CaCrO4 (Cmcm) by r2SCAN => ω_LO,max 1026 cm⁻¹
Ba2(O2)F2 (C2/m) by r2SCAN => ω_LO,max 379 cm⁻¹
Ca3O6Se (R-3) by r2SCAN => ω_LO,max 697 cm⁻¹
Cs2MgH4 (I4/mmm) by r2SCAN => ω_LO,max 1101 cm⁻¹
Cl4OW (I4) by r2SCAN and r2SCAN+rVV10 => ω_LO,max 919 cm⁻¹
Au2CaGeS4 (I222) by r2SCAN and r2SCAN+rVV10 => ω_LO,max 390 cm⁻¹
Ge2LaO7Sc (C2) by r2SCAN => ω_LO,max 862 cm⁻¹
KBiSe2 (R-3m) by r2SCAN and r2SCAN+rVV10 => ω_LO,max 194 cm⁻¹
BKNa2O3 (Pmmn) by r2SCAN => ω_LO,max 1340 cm⁻¹
FH3KO3P (P21/c) by r2SCAN => ω_LO,max 2927 cm⁻¹
ordered Mg0.5Cd0.5Te (P3m1) by r2SCAN and r2SCAN+rVV10 => ω_LO,max 277 cm⁻¹
CsLuS2 (P63/mmc) by r2SCAN and r2SCAN+rVV10 => ω_LO,max 297 cm⁻¹
Na2S5 (Pnma) by r2SCAN => ω_LO,max 497 cm⁻¹
ScInTeO6 (P-31c) by r2SCAN => ω_LO,max 742 cm⁻¹
CsErS4Si (P212121) by r2SCAN and r2SCAN+rVV10 => ω_LO,max 589 cm⁻¹
AsCs3O4 (Pnma) by r2SCAN => ω_LO,max 816 cm⁻¹
Sr2CoIrO6 (P-1) by r2SCAN+U and HSE06 => ω_LO,max 739 cm⁻¹
Li8O6Ta (P-1) by r2SCAN and HSE06 => ω_LO,max 793 cm⁻¹
BaTm2O4 (Pnma) by r2SCAN => ω_LO,max 584 cm⁻¹
O6PtSrTe (P312) by r2SCAN => ω_LO,max 684 cm⁻¹
Hf2O7Y2 pyrochlore by r2SCAN => ω_LO,max 689 cm⁻¹
Ga2P2Rb2S9 (Pmn21) by r2SCAN and r2SCAN+rVV10 => ω_LO,max 659 cm⁻¹
ZrCuSiAs-type LaZnAsO (P4/nmm) by r2SCAN => ω_LO,max 531 cm⁻¹
CuMgAuO4 (Imma) by r2SCAN => ω_LO,max 753 cm⁻¹